First-principles data

## MgZrGa6 in C2/m, C2/m order
PET-OMAD-S (machine-learned potential) results
K0: 79 GPa

## hexagonal NiSe
PET-OMat-S (machine-learned potential) results
elastic constant C44: 23.45 GPa
νH: 0.385
longitudinal wave velocity of the polycrystalline aggregate: 4.445 km s⁻¹
polycrystalline transverse sound velocity: 1.920 km s⁻¹
Debye temperature ΘD from the average sound velocity: 259.6 K

## Sc2Rh4PbAl in P4/mmm
vdW-DF3-opt1 results
atomic volume: 15.8 Å^3/atom

## Ti2Ta5 in I4/mmm, -3.6% biaxial strain in the (100) plane, other dimensions held
DFT (r2SCAN) results
average DOS within approximately ±0.2 eV of the Fermi level: 1.485 states/eV per atom
strain energy: 56.91 meV per atom
average in-plane stress (tensile positive): -15.17 GPa

## Cd5Hg2Se7 in R3m
DFT (r2SCAN) results
calculated density: 6.173 g/cm3
mean nearest-neighbour (NN) spacing: 2.662 Å
lattice parameter a: 4.354 Å
unit cell dimension c: 74.52 Å
⟨dNN⟩ (Hg site, 4-fold coordination): 2.676 Å

## BeP2 in P21/c, +1% biaxial strain in the (010) plane
GLLB-SC results
me*: 0.50 mₑ

## Mn4Fe2GeSi in P-4m2, -3.6% biaxial strain in the (001) plane, other dimensions held
TM results
average DOS within approximately ±0.2 eV of the Fermi level: 0.285 states/eV per atom
spin polarisation near the Fermi level: 58.52 %
maximum spin magnetic moment on a single atom: 2.134 μ_B

## UGeSe in I4/mmm, +0.5% uniaxial strain along [001]
HISS results
calculated bandgap: 0.00 eV